Computed values

1. gas-phase reaction MoCl5 + SiH(OSiH3)3 → Mo(Si(OSiH3)3)Cl4 + HCl, second reactant: a molecular model of a hydride; surface modeled: silica: ωB97M-V//ωB97X-D3(BJ) (remark: not checked against measurements; the new group bends back onto the metal, which a surface may not allow) ΔH_r(T = 298 K) 6.3 kJ mol⁻¹, ΔG of reaction at 100 °C and 1 bar 25.1 kJ mol⁻¹, ΔG of reaction at 200 °C and 1 bar 29.3 kJ mol⁻¹, ΔG of reaction at 300 °C and 1 bar 33.3 kJ mol⁻¹, ΔG of reaction at 400 °C and 1 bar 37.0 kJ mol⁻¹
2. one Ru atom on free-standing pristine monolayer 1T-PtSe2: rev-vdW-DF2 on r2SCAN+rVV10 geometries (remark: the same calculation in r2SCAN+rVV10 missed its lab check; may not be converged) depth of the deepest binding site below the free-atom energy (positive if bound) 4.54 eV, E_TS − E_free atom for penetration through the sheet -3.12 eV
3. gaseous CH2FO, name: fluoromethoxy radical: PBE0-D3(BJ)//ωB97X-D3(BJ) (remark: not checked against measurements) vertical ionization potential 12.15 eV, adiabatic ionisation energy to the rearranged cation 7.34 eV, EA (vertical) 1.97 eV, vertical detachment energy of the anion 2.82 eV
4. LaRe2Si2 (Imma, no. 74), r²SCAN geometry, a < b < c setting: r2SCAN + spin-orbit coupling areal ballistic conductance for transport normal to the (111) plane 0.261 ×10¹⁵ S/m²